one excess H2O in molecular or dissociated (2 OH) form in a-InGaZnO4 with its density lowered to 5.53 g/cm³, at a site beside a void where it rests at charge 0 as two hydroxyls, with O bonded to Ga at 1.87 Å, Zn at 1.94 Å, and O bonded to Zn at 2.02 Å, Zn at 2.02 Å, In at 2.42 Å / r2SCAN (remark: a learned potential made the glass; not checked against measurements, and a related check on crystals missed; one site in one model) / energy as two hydroxyls less that as the whole molecule -0.19 eV